First-principles data

r2SCAN predicts that Re at infinite dilution in ditantalum nitride (Ta<sub>2</sub>N) in P-31m has an enthalpy of solution of Re substituting for Ta of 1.70 eV, a Ta-site substitutional solution enthalpy of Re at solute saturation of 2.33 eV, a Re_Ta defect relaxation volume ΔV<sub>rel</sub> of -2.4 Å^3 and a Re–vacancy binding energy for Re on the Ta site of 1.00 eV.